| Compound | Symmetry | expt. | Method | Result |
|---|---|---|---|---|
| AlN8Sc5Y2 | P4/mmm | - | r²SCAN | elastic tensor component C13 114.7 GPa; elastic tensor component C33 411.3 GPa; elastic tensor component C44 157.2 GPa; polycrystalline Poisson's ratio ν (Hill average) 0.203; vL (polycrystal) 9.184 km/s; vt (polycrystal) 5.606 km/s |
| Lu4Ti3O12 | R-3 | - | GGA-PBE | elastic tensor component C13 99.30 GPa; elastic tensor component C33 171.7 GPa; elastic tensor component C44 101.8 GPa |
| ZrSiO4 (zirconium silicate) | I-4m2 | ZrSiO4 (zircon, I41/amd): Poisson's ratio = 0.25 (298 K); ZrSiO4 (zircon, metamict): longitudinal speed of sound = 8.308 km/s (single crystal, 298 K, metamict (radiation-damaged), Hill average from single-crystal elastic constants, ultrasonic pulse), transverse speed of sound = 4.479 km/s (single crystal, 298 K, metamict (radiation-damaged), Hill average from single-crystal elastic constants, ultrasonic pulse) | r2SCAN+rVV10 | elastic tensor component C13 160.8 GPa; elastic tensor component C33 337.5 GPa; elastic tensor component C44 41.51 GPa; polycrystalline Poisson's ratio ν (Hill average) 0.365; vL (polycrystal) 8.149 km/s; vt (polycrystal) 3.757 km/s |